DFT results

| formula | symmetry | system | functional | energy of substitution [eV] |
|---|---|---|---|---|
| Cr6LaS8 | No. 148 | Cl_S defect (3-fold site), 1 in 16 | PBEsol | 0.04 |
| Ni4TiMg | No. 216 | Au_Ni defect, 1 in 16 | r²SCAN+rVV10 | 0.45 |